Simulation summary

## orthorhombic Li2GeS3 (Imm2)
GGA-PBEsol results
hole mass (harmonic mean over directions): 1.032 m_e
shear modulus (Hill average): 11.64 GPa
Young's modulus (Hill average): 31.70 GPa
Poisson's ratio (Hill average): 0.362
longitudinal speed of sound in a polycrystal: 4.588 km/s